Ti₂Mo₃S₅Se₅ (Cm); r2SCAN+rVV10; average distance from Mo to its 6 nearest neighbors: 2.515 Å
InMoO₄ (P2₁/c); DFT-r2SCAN; average distance from Mo to its 6 nearest neighbors: 1.968 Å